Computed values

reaction C6H6* → CHCHCHCHCHCH* on Cu(111) by rev-vdW-DF2 (remark: this method missed its lab check) → barrier height from the adsorbed reactant to the transition state 2.18 eV, apparent activation barrier, referenced to the gas-phase reactant 1.61 eV